Simulation summary

HfRh6Sn in P4/mmm, Bi substituting for Sn, 1 in 4 by DFT (r2SCAN) => lattice constant a 3.933 Å, lattice constant c 7.854 Å, mean distance from the doped site to its 12 nearest neighbours 2.816 Å, change in volume per atom 0.724 %
CoIn8 in No. 157, neutral V_In (next to 2 Co and 8 In), 27-atom cell, In-rich by DFT (r2SCAN) => formation energy 0.8 eV
CsCrTe2 in R-3m, (11-20) surface, 6.2 Å film by DFT (PBEsol) => surface energy 0.4 J/m2
La2Pd2Cu in No. 71 by DFT (PBEsol) => formation energy -0.6 eV/atom
Ni4CuSe8 in No. 216, (001) facet, 4.9 Å film by DFT (PBEsol) => density of states within about 0.2 eV of the Fermi level 0.601 states/eV per atom
Ti3CN2 in No. 11, Ge_C, 1 in 4 by SG4 => density of states within about 0.4 eV of the Fermi level 0.391 states/eV per atom
La2Pt8NiPd in P-6m2 by WC (remark: doubtful: it includes the strain energy of another functional's geometry) => energy of mixing from LaPt4Ni and LaPt4Pd in the P6/mmm structure 15.76 meV/atom
V2AlC MAX phase in P63/mmc, Si substituting for C, 1 in 8 by DFT (LDA) (remark: doubtful: it includes the strain energy of another functional's geometry) => substitution energy 4.1 eV
Cu2B2S2TeSe in C2 by DFT (PBEsol) => volume 16 Å³/atom
SrCo2N2 in No. 140 by HSEsol => calculated band gap 0.0 eV
CaCO3 in No. 2, neutral C_i, 30-atom cell, from the pure elements by WC (remark: doubtful: it includes the strain energy of another functional's geometry) => formation energy 4.1 eV
Pd2AuAgSn4 in No. 164 by DFT (PBEsol) (remark: without LO-TO splitting) => highest zone-center phonon 193 cm-1